Compound  Symmetry  System  Theory  Remark  Result
Ga4GeS8 (110) surface  #12  3.5 Å film  DFT (PBE)  doubtful: the cells may differ in a second way, such as a distortion that only some of them made, so their differences needn't come from the stated change  E_surf 0.18 J/m²
W3S4Se2  #8  sheet, 2 layers  rev-vdW-DF2  doubtful  ionization potential (IP) 4.84 eV
AgLiF2 (110) surface  #31  8.5 Å film  SCAN  -  ionization potential (IP) 6.71 eV
Ru2HfSrSi2  #99  neutral Si_Ru, 24-atom cell, from the pure elements  PET-OMAD-S (machine-learned potential)  -  defect formation energy 1.33 eV
rock-salt ScN  Fm-3m  (110) surface, 9.6 Å film  DFT (LDA)  -  ionization potential (IP) 3.77 eV
In3W  Fm-3m  -  DFT (PBE)  -  ρ 10.09 g/cm³; average nearest-neighbour interatomic distance 3.045 Å; cell length a 7.033 Å; mean W–neighbor distance (8 nearest neighbors) 3.045 Å; mean In–neighbor distance (8 nearest neighbors) 3.045 Å
NiPdGe2 (110) surface  #25  4.8 Å film  DFT (LDA)  doubtful: it includes the strain energy of another functional's geometry  E_surf 1.01 J/m²
CdZn2O3  P31m  -  DFT (PBEsol)  -  ρ 6.100 g/cm³; average nearest-neighbour interatomic distance 2.000 Å; cell length a 5.801 Å; lattice constant c 5.441 Å; mean Cd–neighbor distance (4 nearest neighbors) 2.175 Å